Computed values

r²SCAN run on Ba2 O6 Sn1 Ti1 (space group Fm-3m) finished: average Ba vibrational frequency ω_av = 116 1/cm, average Ti vibrational frequency ω_av = 295 1/cm, average Sn vibrational frequency ω_av = 215 1/cm, average O vibrational frequency ω_av = 384 1/cm